Computed values

With DFT (r2SCAN), we obtain for Er₅Ni₂In₄ (Pbam) a bulk elastic modulus of 76 GPa.
Calculations on Fr₂KScBr₆ (Fm3̄m) with r2SCAN+rVV10 yield an electron band mass of 3.20 m_0.